DFT results

- clean α-Al₂O₃(0001), surface O atom (bonded to 3 Al, and to N of the adsorbate; 0.2 Å below the adsorbate-free surface's top heavy atom) beside intact adsorbed NH, at a coverage of 0.73/nm²: r2SCAN+rVV10 minimum bond distance r_min(O–Al) 1.82 Å, max. O-Al bond distance 1.95 Å, O–N(ads) bond length 1.58 Å